First-principles data

## amorphous InGaZnO4 (cooled at 3 K/ps), nearest metal to an H on metal at an O vacancy holding two H (charge 0)
HSE06 ΔSCF on r2SCAN geometries results
remark: not checked against measurements; a learned potential made the glass; some sites include a lasting rearrangement of the glass
Ga 2p BE shift vs. the defect-free film's Ga mean (average of 5 Ga sites): -0.01 eV
lower end of the range of Ga 2p binding-energy shifts ΔEb at 5 Ga sites (zero at the Ga mean of the film without defects): -0.19 eV
shift in Ga 2p core-electron binding energy (ΔCEBE) from the Ga average of the film without defects, maximum of 5 gallium sites: 0.22 eV
site-to-site variation (1σ) in the Ga 2p core-level shift across the 5 sites where the atom in question is Ga: 0.15 eV
In 3d BE shift vs. the defect-free film's In mean (average of 5 In sites): -0.01 eV
lower end of the range of In 3d binding-energy shifts ΔEb at 5 In sites (zero at the In mean of the film without defects): -0.32 eV